Formula & Symmetry & System & Method & Remark & A$_{iso}$(²⁹Si) [MHz] & ²⁹Si dipolar hyperfine coupling T (A∥ = a$_{iso}$ + 2T) [MHz] \\
\hline
diamond cubic Si & Fd-3m & C on Si's site next to Zn on Si's site, charge 0, spin 1, about C3v symmetry, nucleus: Si with 4 Si at 2.36 Å, 5.95 Å from the atom with the most spin, mean of 6 alike & HSE06 hybrid DFT & the isotropic part lacks core polarization & -2.27 & -1.12 \\